RPBE on rescaled r2SCAN geometries predicts that a free-standing 0.5 nm thick (100) film of NbP (space group I41md) (3 atomic layers) (remark: this method missed its lab check on elements' work functions) has a workfunction ϕ of 4.42 eV.